Simulation summary

[hybrid DFT (HSE06)] Ge3Si6C (Cm): electron effective mass = 0.28 m_e
[r2SCAN+D4] Sb2S2Te (R-3m): electron effective mass = 0.16 m_e
[DFT (LDA)] GaNbO4 (P21212): electron effective mass = 1.06 m_e
[WC] KRbCl2F2 (Cmcm): electron effective mass = 1.54 m_e